Computed values

At the DFT (PBEsol) level, the (100) surface plane of Hf$_2$TiNbN$_4$ (space group I$\bar{4}$m2, No. 119) (4.4 Å film) shows an average DOS within approximately ±0.2 eV of the Fermi level of 0.522 states/eV per atom.